Computed values

With HSE06 on r2SCAN geometries, we obtain for an O atom (bonded to 2 In and 2 Zn at 1.87 to 2.40 Å) in amorphous In-Zn-O with In:Zn = 1:1 (defect-free, quenched sample 1) (remark: such values missed their lab check; a learned potential made the glass) a ¹⁷O quadrupole coupling constant (C_Q) of -1.98 MHz.